First-principles data

Crystal  Space group  Theory  Remark  E_mix (ref. TiPt8 and TiAu8, both I4/mmm) [meV atom⁻¹]
TiPt5Au3  Imm2  r2SCAN+SOC  doubtful: it includes the strain energy of another functional's geometry  6.453